DFT results

Compound, Symmetry, Method, Remark, ΔH_f [eV atom⁻¹]
BiCoO2S, "P4mm, no. 99", r²SCAN+rVV10, doubtful: it includes the strain energy of another functional's geometry, -0.91